First-principles data

Q: What does RPBE give for a Si3≡Si• dangling bond near the HfO$_{2}$/Si(001) interface (0.6 Å into the Si from interface 1, the upper (001) face of Si against HfO2, total charge 0, reaction: Si• + HCl → Si-Cl + H) (remark: one path at one site in one model; the bonds that change differ from those named; the released atom ends up bonded, not free; not checked against measurements)?
A: The energy of the initial state relative to the neutral dangling bond alone and HCl in the gas is 1.90 eV and the energy of the final state relative to the neutral dangling bond alone and HCl in the gas is 0.69 eV.

Q: What does r2SCAN meta-GGA give for Si dangling bond back-bonded to two Si and one O near the Al$_{2}$O$_{3}$/Si(001) interface (0.6 Å into the Si from interface 2, the lower (001) face of Si against Al2O3, total charge 0, reaction: Si• + HCl → Si-Cl + H) (remark: one path at one site in one model; the released atom ends up bonded, not free; an end point may not be fully relaxed; the path dips below its start; not checked against measurements)?
A: The energy of the initial state relative to the neutral dangling bond alone and HCl in the gas is 0.65 eV.